When a free-standing 1.12 nm thick (110) film of HfN [Fm-3m] (7 atomic layers, 300 K, current along [001]) is calculated with DFT-r2SCAN (remark: not checked against measurements; magnetic here, unlike the bulk, perhaps spuriously), the G_ball/W (ΔEF = -0.2 eV) is 9.57 G₀/nm, the G_ball/W (ΔEF = -0.1 eV) is 10.8 G₀/nm, the G_ball/W (ΔEF = +0.1 eV) is 12.3 G₀/nm and the G_ball/W (ΔEF = +0.2 eV) is 12.8 G₀/nm.
When an unsupported (100) film with a thickness of 1.21 nm, made of Ni (nickel) [Fm-3m, No. 225] (number of atomic layers: 7, T: 300 K, transport axis: [001]) is calculated with DFT-PBEsol (remark: not checked against measurements), the width-normalized ballistic conductance is 26.0 G₀/nm, the ballistic conductance per unit area is 1.66 ×10¹⁵ S/m², the bulk-normalized ballistic conductance per area is 0.856, the fraction of bulk conductivity at the same constant scattering time is 0.828 and the majority-spin fraction of the ballistic conductance is 31 %.
When an unsupported (10-10) film with a thickness of 0.78 nm, made of Cu2Al3 [P-3m1, No. 164] (conduction along [0001] at 300 K, 7 layers of atoms, each face ending in aluminum) is calculated with RPBE on rescaled r2SCAN geometries (remark: not checked against measurements), the width-normalized ballistic conductance is 5.09 G₀/nm, the ballistic conductance per unit area is 0.496 ×10¹⁵ S/m², the bulk-normalized ballistic conductance per area is 0.807 and the fraction of bulk conductivity at the same constant scattering time is 0.568.
When an unsupported (110) film with a thickness of 1.16 nm, made of Al2Sc [Fd-3m, No. 227] (conduction along [1-10] at 300 K, 9 layers of atoms, each face ending in aluminum) is calculated with PBEsol on rescaled r2SCAN geometries (remark: not checked against measurements), the width-normalized ballistic conductance is 6.62 G₀/nm, the ballistic conductance per unit area is 0.445 ×10¹⁵ S/m², the bulk-normalized ballistic conductance per area is 0.816 and the fraction of bulk conductivity at the same constant scattering time is 0.730.
When an unsupported (100) film with a thickness of 4.88 nm, made of PtAl [P213, No. 198] (slab of 40 atomic layers ending in Al/Pt on each side, both truncated 0.92 Å above the next Al/Pt plane, 300 K, current flow along the in-plane <100> axis of lower conductance) is calculated with DFT-r2SCAN (remark: not checked against measurements), the width-normalized ballistic conductance is 10.0 G₀/nm, the ballistic conductance per unit area is 0.160 ×10¹⁵ S/m², the bulk-normalized ballistic conductance per area is 0.789 and the fraction of bulk conductivity at the same constant scattering time is 0.752.
When an unsupported (100) film with a thickness of 1.03 nm, made of OsSi (osmium monosilicide) [Pm-3m, No. 221] (conduction along [011] at 300 K, 7 layers of atoms, each face ending in silicon) is calculated with DFT-r2SCAN (remark: not checked against measurements; magnetic here, unlike the bulk, perhaps spuriously; functionals differ widely on its moments), the width-normalized ballistic conductance is 7.39 G₀/nm, the ballistic conductance per unit area is 0.556 ×10¹⁵ S/m², the bulk-normalized ballistic conductance per area is 1.22, the fraction of bulk conductivity at the same constant scattering time is 0.602 and the majority-spin fraction of the ballistic conductance is 47 %.
When a free-standing 1.47 nm thick (100) film of Cu3Al [Pmmn] (with the a axis shorter than b, 7 atomic layers, 300 K, current along [010]) is calculated with DFT-r2SCAN (remark: not checked against measurements), the G_ball/W (ΔEF = -0.2 eV) is 16.4 G₀/nm, the G_ball/W (ΔEF = -0.1 eV) is 16.3 G₀/nm, the G_ball/W (ΔEF = +0.1 eV) is 18.0 G₀/nm and the G_ball/W (ΔEF = +0.2 eV) is 18.5 G₀/nm.
When an unsupported (001) film with a thickness of 2.95 nm, made of NbAs (niobium arsenide) [I41md, No. 109] (asymmetric slab of 20 atomic layers, ordered F adlayer (8.3 atoms/nm²) on the Nb-terminated top surface, 300 K, transport along the higher-conductivity in-plane <100> direction) is calculated with DFT-r2SCAN (remark: not checked against measurements), the G_ball/W (ΔEF = -0.2 eV) is 13.7 G₀/nm, the G_ball/W (ΔEF = -0.1 eV) is 11.7 G₀/nm, the G_ball/W (ΔEF = +0.1 eV) is 6.34 G₀/nm and the G_ball/W (ΔEF = +0.2 eV) is 6.20 G₀/nm.